Compound	Space group	Functional	ρ [g/cm³]	ΔE vs. competing phases [meV atom⁻¹]	Cohesive energy (E_coh) [eV per atom]
Ba3ZnO4	Pnma	r²SCAN	6.31	86	4.80
monoclinic In₂SeS₂	Cc	r²SCAN	4.51	25	3.36